{"formula": "rutile SnO2", "sg": "P42/mnm", "xc": "DFT (PBEsol)", "calculated smallest direct gap [eV]": 0.919, "measured": "band gap 3.6 eV (tetragonal)"}
{"formula": "Ge3Se2Te(010)", "sg": "P2_1/m", "case": "6.1 Å slab", "xc": "hybrid DFT (HSE06)", "calculated smallest direct gap [eV]": 0.997}
{"formula": "SrNiF6(11-20)", "sg": "R-3m", "case": "3.6 Å slab", "xc": "HISS", "calculated smallest direct gap [eV]": 5.264}
{"formula": "Cs2PdTe2(010)", "sg": "Immm", "case": "12.3 Å slab", "xc": "DFT (LDA)", "calculated smallest direct gap [eV]": 0.611}
{"formula": "Cd4ZnSSe4", "sg": "R3m", "xc": "HISS", "calculated smallest direct gap [eV]": 1.951, "hole mass (harmonic mean over directions) [m_e]": 0.359}
{"formula": "PbF3(001)", "sg": "Fm-3m", "case": "9.0 Å slab", "xc": "DFT (PBEsol)", "calculated smallest direct gap [eV]": 2.905}
{"formula": "Mo2SSe2Te", "sg": "C2/m", "xc": "HSEsol", "calculated smallest direct gap [eV]": 1.707}
{"formula": "KAsF6", "sg": "R-3m", "case": "(11-20) surface, 7.5 Å film", "xc": "HISS", "calculated smallest direct gap [eV]": 9.644}